r2SCAN meta-GGA gives Au<sub>2</sub>La<sub>3</sub>Sn<sub>2</sub> (space group No. 12) a bulk resistivity times mean free path along the axis where the product is largest of 33.0 ×10⁻¹⁶ Ω m².

r2SCAN meta-GGA gives BGaLaRh<sub>3</sub> (space group No. 63) a bulk resistivity times mean free path along the axis where the product is largest of 88.7 ×10⁻¹⁶ Ω m².